First-principles data

CNNbW (#25), +0.75% [001]/[010] shear strain | DFT-PBE | DOS near EF (about ±0.2 eV) 0.117 states/eV per atom | strain-induced change in total energy 0.413 meV atom⁻¹ | shear stress τ 1.588 GPa
ordered TiSnS3.5Se0.5, sheet, uniaxial Δa/a0 = +1.6%, with a the shortest lattice vector | DFT (LDA) | DOS near EF (about ±0.2 eV) 0.155 states/eV per atom | uniaxial membrane stress (negative in compression) 1.001 N/m
AuBiSSe (R3m) | PBE+D4 | DOS near EF (about ±0.2 eV) 0.260 states/eV per atom | Fermi velocity averaged over the Fermi surface 4.233 10⁵ m/s
ordered Hg0.5Zn0.5Te (#166) | DFT (LDA) | DOS near EF (about ±0.2 eV) 0.528 states/eV per atom | Fermi velocity averaged over the Fermi surface 6.467 10⁵ m/s
BiGaNi6 (#25) | BLYP | DOS near EF (about ±0.2 eV) 0.786 states/eV per atom
MgAu2SnSe4 (C2/m) | PW91 | DOS near EF (about ±0.2 eV) 0.360 states/eV per atom
C15 Co2Ta (#227) | DFT-PBE | DOS near EF (about ±0.2 eV) 1.378 states/eV per atom | degree of spin polarisation around EF -24.17 % | maximum spin magnetic moment on a single atom 0.404 μ_B
AgIn (#12), -1.5% (001) biaxial strain | DFT-r2SCAN | DOS near EF (about ±0.2 eV) 0.285 states/eV per atom | Fermi velocity averaged over the Fermi surface 12.66 10⁵ m/s | half-trace of the in-plane stress tensor (compression negative) -1.538 GPa
Al9Ni (#187) | LAK | DOS near EF (about ±0.2 eV) 0.362 states/eV per atom
CHf2N2Zr (#44) | DFT-r2SCAN | DOS near EF (about ±0.2 eV) 0.254 states/eV per atom
TiNbC2 (P4/mmm) | AM05 | DOS near EF (about ±0.2 eV) 0.319 states/eV per atom | Fermi velocity averaged over the Fermi surface 6.423 10⁵ m/s
SnTe4W (#187) | rev-vdW-DF2 | DOS near EF (about ±0.2 eV) 0.389 states/eV per atom
Cu2O3Sr (#65), -3% equibiaxial strain in (001), other strain components zero | DFT-PBE | DOS near EF (about ±0.2 eV) 0.300 states/eV per atom | strain-induced change in total energy 36.54 meV atom⁻¹
β-tin Si (I41/amd) | DFT-PBE | DOS near EF (about ±0.2 eV) 0.353 states/eV per atom | Fermi velocity averaged over the Fermi surface 12.78 10⁵ m/s
Ge2IrNi3Si2 (#6), +4.5% (100) biaxial strain | DFT-PBEsol | DOS near EF (about ±0.2 eV) 0.385 states/eV per atom | strain-induced change in total energy 35.12 meV atom⁻¹ | half-trace of the in-plane stress tensor (compression negative) 8.570 GPa
BaCaNI (Pmm2) | DFT-PBEsol | DOS near EF (about ±0.2 eV) 0.116 states/eV per atom